Relaxed structures from a DFT study of the aqueous cleavage of the Ti-N bond of Ti(OH)3-NHTi(OH)3 (a cluster model of the oxidised surface of a nitride of Ti) by two HF; 3 further explicit waters, its parts already together

They can include metastable forms and fragments. Learned potentials proposed many of the starting structures.

An intermediate (2 F, 15 H, 1 N, 9 O and 2 Ti atoms, singlet), relaxed in B3LYP-D4 in a continuum of water:
29
pbc="F F F"
O 1.713 -1.183 -1.322
Ti 1.151 0.616 -1.269
O 2.685 1.461 -0.753
O 0.1 2.48 -0.829
N 0.525 0.093 0.734
Ti -1.044 -1.161 1.409
O -0.136 -2.514 -0.014
O -2.265 2.222 0.356
O -2.228 -0.527 0.382
F -1.282 -0.157 2.951
F -1.769 -2.757 2.083
O 1.237 0.99 -3.085
O -0.885 0.095 -1.778
O 0.898 -2.106 2.728
H 0.596 3.128 -0.305
H 0.351 0.986 1.204
H -0.807 2.414 -0.405
H 1.394 -0.254 1.15
H 0.614 -2.115 -0.548
H 2.831 2.411 -0.628
H -1.488 -0.142 -1.012
H -2.367 1.239 0.408
H 0.188 -3.349 0.355
H 0.574 0.737 -3.745
H 1.968 -1.535 -2.19
H -1.368 0.725 -2.334
H 0.56 -2.843 3.262
H -3.011 2.529 -0.181
H 1.263 -1.482 3.375

An intermediate (2 F, 15 H, 1 N, 9 O and 2 Ti atoms, singlet), relaxed in B3LYP-D4 in a continuum of water:
29
pbc="F F F"
O 0.146 -2.667 -1.032
Ti 0.127 -0.202 -1.697
O 1.238 -0.763 -3.092
O -1.436 -0.459 -0.266
N 1.626 -0.214 -0.185
Ti 1.108 -0.241 1.842
O 1.242 1.849 1.614
O -1.545 -0.929 -2.97
O 2.435 -0.414 2.787
F -2.306 1.105 1.507
F 0.493 -2.003 1.595
O -0.566 0.169 2.992
O -0.056 1.435 -1.87
O -0.746 2.902 0.344
H 0.912 -3.12 -1.416
H 2.204 -1.041 -0.368
H -1.806 0.197 0.411
H 2.239 0.589 -0.354
H 0.478 2.33 1.139
H 1.578 -0.122 -3.735
H -1.682 -1.346 0.035
H -1.315 -1.633 -3.599
H 1.44 2.35 2.421
H -1.337 0.588 2.445
H -0.441 0.715 3.784
H -0.562 2.46 -0.521
H -1.438 2.332 0.763
H -2.345 -1.227 -2.508
H 0.315 -2.641 -0.066

The products' complex (2 F, 15 H, 1 N, 9 O and 2 Ti atoms, singlet), relaxed in B3LYP-D4 in a continuum of water:
29
pbc="F F F"
O -1.612 -1.594 3.081
Ti -1.813 -1.475 1.221
O -2.174 0.592 1.15
O -1.224 -1.239 -0.879
N -0.734 -3.358 0.905
Ti 0.66 2.107 -1.169
O -0.612 2.191 -0.072
O 2.266 2.143 0.381
O 0.952 0.17 -1.071
F 1.244 3.892 -1.322
F -0.228 2.092 -2.807
O 0.53 -0.671 1.442
O -3.342 -2.019 0.93
O 2.692 1.868 -2.582
H -2.339 -1.951 3.613
H 0.278 -3.2 0.916
H -1.538 1.23 0.657
H -0.936 -4.047 1.634
H -0.96 -3.793 0.008
H -3.075 0.851 0.905
H -0.387 -0.7 -1.05
H 2.728 1.302 0.528
H 0.564 0.085 2.047
H 0.828 -0.318 0.564
H 2.547 1.347 -3.387
H 1.699 -0.212 -1.555
H 2.948 2.748 -2.901
H 2.958 2.809 0.241
H -1.92 -0.849 -1.429

The products' complex (2 F, 15 H, 1 N, 9 O and 2 Ti atoms, singlet), relaxed in B3LYP-D4 in a continuum of water:
29
pbc="F F F"
O -1.296 -1.235 -0.166
Ti -1.646 0.674 -0.158
O -3.191 0.778 -1.229
O -0.398 1.198 -1.143
N -2.169 2.665 0.699
Ti 2.633 -1.104 0.224
O 3.549 -1.913 -1.914
O 1.026 -2.068 -0.684
O 2.082 0.452 -1.153
F 3.364 -2.722 0.784
F 4.221 -0.134 0.353
O -3.418 0.052 1.536
O -0.568 0.61 1.769
O 1.739 -0.602 1.541
H 0.32 0.138 1.702
H 0.061 -1.747 -0.483
H 4.36 -2.431 -1.796
H -2.875 2.581 1.435
H 2.626 1.251 -1.079
H 3.793 -1.197 -2.52
H 1.115 0.756 -1.154
H -0.393 1.426 2.261
H -3.12 1.169 -2.112
H -4.118 -0.489 1.138
H -1.781 -1.79 0.462
H -1.38 3.183 1.095
H -2.573 3.258 -0.03
H 1.096 -2.266 -1.63
H -3.059 -0.494 2.252

The reactants' complex (2 F, 15 H, 1 N, 9 O and 2 Ti atoms, singlet), relaxed in B3LYP-D4 in a continuum of water:
29
pbc="F F F"
O 0.384 -2.14 1.442
Ti -0.319 -0.456 1.586
O -1.425 1.442 1.511
O 1.044 0.441 0.724
N -1.388 -0.633 -0.259
Ti -0.404 0.484 -1.746
O -1.017 2.117 -0.988
O -1.312 0.256 -3.097
O 1.376 1.487 -2.4
F 3.008 -1.034 -0.422
F 3.804 0.601 -1.828
O 0.913 -1.191 -1.937
O -0.065 -0.094 3.382
O -2.268 -1.302 2.342
H 0.745 -2.515 0.624
H -1.102 2.096 2.15
H 1.823 -0.075 0.415
H -2.358 -0.309 -0.195
H -1.731 2.602 -1.429
H -1.327 1.856 0.602
H 1.386 2.44 -2.214
H -3.057 -1.312 1.777
H 3.493 -0.173 -1.158
H 1.707 -1.268 -1.339
H 0.534 -2.077 -2.044
H -0.718 0.224 4.023
H -1.445 -1.621 -0.522
H -2.572 -1.004 3.215
H 2.293 1.157 -2.215

The reactants' complex (2 F, 15 H, 1 N, 9 O and 2 Ti atoms, singlet), relaxed in B3LYP-D4 in a continuum of water:
29
pbc="F F F"
O -1.237 1.884 0.309
Ti -0.505 0.302 1.569
O 1.073 0.53 0.248
O -1.861 0.562 2.734
N -1.445 -0.941 0.185
Ti -0.574 -0.957 -1.753
O 0.711 -2.409 -0.921
O -1.464 -1.946 -2.715
O 1.116 -0.324 -2.826
F 1.867 1.748 -1.73
F 2.377 -1.637 0.753
O -1.271 0.802 -2.022
O 0.424 -1.029 2.32
O 0.526 1.956 2.562
H -1.317 1.593 -0.66
H -2.101 2.241 0.57
H 1.748 -0.196 0.358
H -2.421 -0.647 0.087
H 1.065 -3.09 -1.513
H 1.374 1.141 -0.527
H 1.859 -0.945 -2.886
H 0.429 2.006 3.527
H 1.445 -2.151 -0.258
H 1.23 -1.411 1.864
H -2.039 0.929 -2.598
H -2.503 1.283 2.821
H -1.471 -1.891 0.565
H 1.476 2.032 2.377
H 1.489 0.565 -2.439
